Task: estimate the optB88-vdW on rev-vdW-DF2 geometries result for an ordered monolayer of the phosphonic acid C4H11O3P (R-PO(OH)2 → RPO3H* + ½ H2, R = butyl) on bare Cu(111) substrate (3.64 molecules/nm², 1 per cell) (remark: not checked against measurements; noisy by about 0.05 eV).
Answer: work function of the uncoated surface 5.08 eV